Simulation summary

Task: estimate the HSE06 result for Ta₃Pd₂ (I4/mmm) (-2% biaxial strain in the (001) plane).
Answer: volume 16 Å³ per atom